| formula | symmetry | system | theory | substitution energy [eV] |
|---|---|---|---|---|
| Ba4Pd3 | I-43d, cubic | nickel incorporated on the palladium sublattice, substitution level 1/12 | r²SCAN | 1.75 |